First-principles data

a-HfO2 (6.7 F/nm²), Cl atom (bonded to Zr) of intact adsorbed ZrCl4, θ = 0.84 nm⁻²
functional: HSE06 ΔSCF on r2SCAN+rVV10 geometries
remark: its lab check passed, but had no case like this; one small patch, and a learned potential made the glass; the surface is metastable, as it has a lower form; a bond of the surface opens
BE(Cl 2p3/2) relative to E_vac of the surface prior to adsorption (single-line experimental calibration): 204.79 eV